When BaSrLa₂Au₄Sn₄ (C2/m) is calculated with SevenNet-l3i5 (machine-learned potential) (remark: doubtful: the cell and its end members may not have kept one structure), the mixing energy relative to BaLaAu₂Sn₂ and SrLaAu₂Sn₂ in the P-3m1 structure is 0.503 meV per atom.